ordered MnFeIn1.5Ga0.5 [Fmmm] | MS-PBEl (remark: not the ground state; doubtful: it includes the strain energy of another functional's geometry) | formation energy: 0.08 eV per atom
UAg2O4 [I4/mmm] | r2SCAN+D3(BJ) | hole mass (harmonic mean over directions): 1.157 m_e
Co4W3Nb2 [P-3m1] | PBEsol (remark: doubtful: this method may have relaxed the cell to another structure than the given one; without LO-TO splitting) | highest zone-center phonon frequency: 260 cm⁻¹
HfNbCu2Si4 [P4mm] | r²SCAN | formation energy: -0.47 eV per atom
Ni2YGeAs [I4mm] | LDA | formation energy: -0.85 eV per atom
Au2HgSiS3Te [Cm] | SCAN+rVV10 | volume: 24.1 Å³ per atom
Al7P6Sb [R3m] | r²SCAN | lowest optical phonon at the zone centre (negative if imaginary): 45.51 cm⁻¹
Sc2SiO5 (scandium monosilicate) [Cmc21] | r²SCAN | formation energy: -3.48 eV per atom
ordered Sc0.6In0.2Ga0.2N [Imm2] | PET-OMAD-S (machine-learned potential) | lowest optical phonon at the zone centre (negative if imaginary): 53.75 cm⁻¹
Br2ICl [C2/m] | r2SCAN+D3(BJ) (remark: doubtful: it relaxed to a cell whose proportions differ from the given one's by over 8%) | lowest optical phonon at the zone centre (negative if imaginary): 32.62 cm⁻¹
AlGaScN3 [P63mc] | r²SCAN | lattice constant a: 3.257 Å | lattice constant c: 15.74 Å | density: 4.220 g/cm³ | mean distance to the nearest neighbour: 1.945 Å
B1 columbium carbide, +1.5% uniaxial strain along [111] | optB88-vdW (remark: without LO-TO splitting) | highest zone-center phonon frequency: 500 cm⁻¹ [experiment: unstrained NbC (Fm-3m): zone-centre TO phonon 17 THz (zone-centre optical mode, TO and LO not distinguished)]